Crystal, Space group, System, Functional, Remark, Result
a shorted capacitor of wurtzite Al0.67Sc0.33N (0001) between Mo(110) electrodes, -, "8 cation planes thick, ordered alloy with zigzag chains of the rarer cation, bcc Mo strained to fit the film, single domain, with Mg in place of all the outermost cations at its top interface, polarized toward the top interface, planes counted from the interface that the polarization points away from", r2SCAN+rVV10, not checked against measurements; an interface reacted, out-of-plane polar shift between the cation and anion sublattices at cation layer 1 0.53 Å; out-of-plane polar shift between the cation and anion sublattices at cation layer 2 0.50 Å; out-of-plane polar shift between the cation and anion sublattices at cation layer 3 0.50 Å; out-of-plane polar shift between the cation and anion sublattices at cation layer 4 0.51 Å; out-of-plane polar shift between the cation and anion sublattices at cation layer 5 0.50 Å; out-of-plane polar shift between the cation and anion sublattices at cation layer 6 0.49 Å
AlSb (aluminium antimonide), #216, "under (111)[11-2] shear, all other stress components relaxed", r2SCAN, -, minimum acoustic wave modulus ρv_min² (28% shear strain) 4.2 GPa
O vacancy with added 2 H near the interface of SiO2 on the polar faces of 4H-SiC, -, "in a-SiO2 3.1 Å from interface 1, the Si-face 4H-SiC(0001)/a-SiO2 interface", r2SCAN, one site in one model; one charge is only metastable; the passivant doesn't stay bonded at the defect; the same calculation in HSE06 missed its lab check, thermodynamic charge-state transition energy (+4/+3) measured from the valence band top of 4H-SiC -0.29 eV; thermodynamic charge-state transition energy (+4/+2) measured from the valence band top of 4H-SiC -1.68 eV; thermodynamic charge-state transition energy (+3/+2) measured from the valence band top of 4H-SiC -3.06 eV
single Sb atom adsorbed at a close-packed step of W(110), -, -, transition-state theory on PBEsol with r2SCAN+rVV10's prefactor, "the same calculation in r2SCAN+rVV10 missed its lab check on barriers; the prefactor is assumed, and may be tenfold off", step-edge exchange rate per path for adatom descent at 25 °C 2.9e-16 s⁻¹; step-edge exchange rate per path for adatom descent at 100 °C 1.1e-10 s⁻¹; step-edge exchange rate per path for adatom descent at 250 °C 0.00027 s⁻¹; step-edge exchange rate per path for adatom descent at 400 °C 0.94 s⁻¹